| Crystal | Symmetry | Case | Method | Remark | Result |
|---|---|---|---|---|---|
| 2H-silver | - | [11-20]–[0001] shear strain: +2.25% | DFT (LDA) | without LO-TO splitting | top zone-centre optical mode 183 cm-1 |
| CdIn2GeN4 | I-42m | - | PET-MAD-S 1.6+D3(BJ) (machine-learned potential) | - | min. optical phonon freq. at Γ (imag. as negative) 114.9 cm-1; lattice thermal conductivity (κxx + κyy + κzz)/3 at room temperature 33.79 W/m·K; lattice contribution to the thermal conductivity normal to the c axis at room temperature 35.19 W/m·K; lattice thermal conductivity in the c direction at room temperature 30.99 W/m·K; average lattice thermal conductivity of the isotopically pure crystal at room temperature 35.75 W/m·K |
| CdPb₃Te₄ | No. 47 | (001) plane strained biaxially by -1% | DFT-HSE06 | - | strain energy Es 1.774 meV per atom; direction-averaged in-plane stress σip (positive for tension) -0.882 GPa |
| AuNb₄ | No. 87 | - | DFT-r2SCAN | - | min. optical phonon freq. at Γ (imag. as negative) 105.9 cm-1 |